PBEsol ΔSCF on r2SCAN+rVV10 geometries run on bare (111)-oriented iridium surface, surface Ir atom (bonded to 9 Ir, and to Al of the adsorbate; level with the adsorbate-free surface's top heavy atom; one of 2 alike) beside reacted AlHMe2 (split into CH3Al (on Ir), H (on Ir) and CH3 (on Ir)), adsorbed at a surface density of 0.98 × 10¹⁴ per cm² (remark: its lab check passed, but had no case like this; other products may be lower) finished: Ir 4f7/2 core-level binding energy (CLBE, Fermi-level reference, aligned to one measured peak) = 60.28 eV, Ir 4f7/2 BE shift from the substrate signal = -0.52 eV